Simulation summary

According to r²SCAN, an In atom (bonded to 6 O; to 5 O without the defect; 2.57 Å from the defect) at an O vacancy holding two H (charge +2; as one H on metal and a hydroxyl; the missing O was bonded to 1 In, 1 Ga and 1 Zn; nearest metals Ga at 1.7 Å, In at 2.3 Å, Zn at 2.4 Å, In at 3.3 Å and Zn at 3.4 Å) in amorphous mixed oxide of indium, gallium and zinc in the atomic proportions 2:1:2 (remark: such values missed their lab check, which had only other elements; a learned potential made the glass) has an indium-115 quadrupolar coupling C_Q of 159 MHz and an EFG tensor asymmetry of 0.52.
According to rev-vdW-DF2, NiCl2 adsorbed on Al/Ni-terminated NiAl(110) precovered with 5.3 C2H5 per nm² (0.94 nm² cell) (remark: this method missed its lab check on clean surfaces; the layer rearranges into a lower form than its reference) has a surface binding energy of the adsorbate, E$_b$ (negative if bound) of -2.78 eV and a change in E$_{ads}$ with respect to the pristine surface (positive = less strongly bound) of 0.32 eV.
At the harmonic transition-state theory on r2SCAN+rVV10//rev-vdW-DF2 level, MoO$_2$Br$_2$* → MoO$_2$Br* + Br* on Si-terminated tetragonal MoSi$_2$(112) with 6.5 Br/nm² preadsorbed (supercell area of 1.24 nm²) (remark: the same calculation in rev-vdW-DF2 missed its lab check on clean surfaces' barriers; the layer has a lower arrangement that the search missed; the surface itself rearranges; no saddle, and the path may rise further; may be too fast, as any rise to the separated fragments isn't counted) shows a log10 of the reactive sticking coefficient at 300 °C, neglecting site blocking by the layer of 0.0.
According to LAK on r2SCAN geometries, an O atom (bonded to 2 Ga and 1 Zn at 1.84 to 1.98 Å) in amorphous Ga-Zn oxide (Ga:Zn = 1:1) (defect-free, quenched sample 8) (remark: such values missed their lab check; a learned potential made the glass) has a C_Q (e²qQ/h) of ¹⁷O of 5.41 MHz.
At the LAK on r2SCAN geometries level, Zn-doped GaSb (F-43m, 6.25% of Ga sites substituted, 1.1×10²¹ cm⁻³) (neutral dopants in a periodic supercell, lattice constants fixed at the undoped r2SCAN+rVV10 values, without SOC) (remark: not checked against measurements) shows a band velocity at the Fermi surface normalized to the undoped band's (corrected for the dopant array's band folding) of 1, a spectral weight of the unfolded band at the Fermi surface of 92 %, a Zn character of the band at the Fermi surface of 2.9 % and a host band weight on the substitution site before doping (at the Fermi surface) of 1.5 %.
At the RPBE on r2SCAN+rVV10 geometries level, a metal-ferroelectric-metal stack of (111)-oriented Pca2_1 Hf$_{0.5}$Zr$_{0.5}$O$_2$ and Pt(111) electrodes at zero bias (6 cation planes thick, ordered alloy, fcc Pt strained to fit the film, abrupt single-domain model, polarization counted from cubic fluorite, polarized from bottom to top, with one O vacancy just above cation plane 5 from the bottom (by its place in the cubic fluorite), on a site that is threefold in the bulk, one per 45 Å², neutral cell) (remark: not checked against measurements; an electrode reconstructed; the vacancy moved to another sort of site, and these values are for that one) shows a vacancy creation energy referred to O$_2$ at 0 K, with no correction of 2.70 eV.
At the r2SCAN+rVV10 level, a C atom (bonded to 2 C and N, and to Cu of the surface) of intact adsorbed aniline on adsorbate-free Cu(100) (surface coverage 0.99 nm⁻²) shows a minimum C–C bond length of 1.41 Å, a largest bonded C–C distance of 1.42 Å, a C-N bond distance of 1.41 Å, a r(C_ads–Cu_surf) of 2.44 Å and a vertical distance above the highest heavy atom of the adsorbate-free surface of 2.2 Å.
According to r²SCAN, vacancy-mediated Ni diffusion in niobium disilicide (NbSi$_2$) (P6$_2$22, No. 180) (replacing niobium, with a niobium-site vacancy as its partner) (remark: not checked against measurements) has a solute–vacancy binding energy (positive = attractive) of 0.21 eV.
At the r²SCAN level, a Ca-for-Hf substitution in hafnium zirconate (HfZrO$_4$) (Cmmm, No. 65) shows an unpaired electron number in the q = -1 state of 1 and an unpaired electron number in the q = -2 state of 0.0.
According to PBE0-D3(BJ)/SMD//B3LYP-D4, oxalic acid etching of the Zn-O bond of the Zn(OH)(H$_2$O)$_2$-OSn(OH)$_3$ cluster (model of an In, Ga, Zn or Sn oxide, e.g. IGZO or ITO) in water (extra explicit waters: 3, etchant: 1 M, path: new group binds to the metal first) (remark: this method missed its lab check; includes the metal's uptake of water; the metal may hold too few waters; forms with a further bridge, which can be much lower, were left out) has a free energy of the Zn–O bond-forming transition state TS1 relative to the isolated reactants at 25 °C of -121.5 kJ mol⁻¹, a free energy of the second transition state (formation of the Zn–O bond) relative to the isolated reactants at 25 °C of -128.1 kJ mol⁻¹ and a TS3 free energy vs. free reactants (Zn-O bond rupture, 25 °C) of -125.8 kJ mol⁻¹.
According to HSE, a Sc-for-Mo substitution in rhombohedral molybdenum(IV) sulfide (remark: not checked against measurements) has a q$_{max}$ (stable charge states) of 0.00 e.
At the LC-ωPBE-D3(BJ)/SMD//B3LYP-D4 level, the reaction of H$_3$PO$_4$ with Ge(SiH$_3$)$_3$–OH (model compound for SiGe) that cleaves the Ge–O linkage in aqueous solution (3 additional explicit water molecules, 1 M etchant, direct pathway without adduct formation) (remark: this method missed its lab check; the change with temperature is unreliable) shows a per-bond log10 TST rate (rate in s⁻¹) for 1 M etchant at T = 80 °C of 4.3 and a per-bond log10 TST rate (rate in s⁻¹) for 1 M etchant at T = 160 °C of 3.9.